Simulation summary

formula  symmetry  case  functional  remark  result
TiSc2S4  Cmmm  -  WC  -  ΔE_f -1.96 eV per atom
AlB3N4  P-4m2  -  LDA  -  calculated energy gap 3.22 eV
SnPb3Se4  R-3m  -  PBEsol  -  ΔE_f -0.52 eV per atom
ZnCdMn2O4  I-42m  -  r2SCAN  not the ground state  ΔE_f -1.61 eV per atom
GaZnZr2Sc4C2  I4/mmm  -  PET-MAD-S 1.6 (machine-learned potential)  -  Θ_D (elastic) 538.1 K
HgNaCsS2  I-4m2  -  WC  -  average volume per atom 27.1 Å3/atom
CdLiCsTe2  I-4m2  -  DSH  -  calculated direct band gap 2.816 eV
NiCuScY  F-43m  using the YScIrNi cell parameters  HSE06  -  near-Fermi-level density of states (DOS, window half-width ≈ 0.2 eV) 0.554 states/eV per atom; maximum local spin moment 0.056 μB
AcLiPH  P4/nmm  -  SevenNet-0 (machine-learned potential)  -  elastic tensor component C44 46.13 GPa; Poisson's ratio ν_H in the Hill approximation 0.287; longitudinal wave velocity of the polycrystalline aggregate 4.024 km/s; transverse elastic wave velocity in the polycrystal 2.199 km/s; Θ_D (elastic) 278.2 K
AlScYN3  P3m1  +2% [0001] uniaxial strain, lateral dimensions fixed  PBEsol  -  reciprocal of the direction-averaged inverse hole effective mass 0.425 mₑ; energy relative to the unstrained structure 5.774 meV/atom; uniaxial stress (tension positive) 8.390 GPa
Zn3BeTe4  P-43m  -1.5% (001) biaxial strain  TM  -  average volume per atom 25.9 Å3/atom
SnPb4Te5  R-3m  -1% (0001) biaxial strain  r2SCAN  without LO-TO splitting  top zone-centre optical mode 129 cm^-1
ordered Mg0.75Hg0.25Te  P-43m  -  r2SCAN  -  density 4.765 g cm⁻³; mean distance to the closest neighbouring atom 2.802 Å; a 6.489 Å; avg. distance from Hg to its 4 NNs 2.857 Å; avg. distance from Mg to its 4 NNs 2.794 Å
ordered Hf0.5Zr0.5O2  Pmn2_1  +3% [100] uniaxial strain  r2SCAN  -  calculated direct band gap 3.972 eV
AgNa2RbO2  Pnnm  -  HSE06  -  ΔE_f -0.96 eV per atom
FeRuTiGe  F-43m  +3% [001] uniaxial strain  revTPSS  doubtful: the gap is so narrow that the bands may be crossed or inverted  calculated energy gap 0.10 eV